Computed values

Task: estimate the rev-vdW-DF2 result for the (001) surface of PdSn (Pnma) (12.6 Å film).
Answer: WF 4.4 eV

Q: What does PBEsol give for CoW(11-20) surface (P-6m2) (film 4.0 angstroms in thickness)?
A: The WF is 4.3 eV.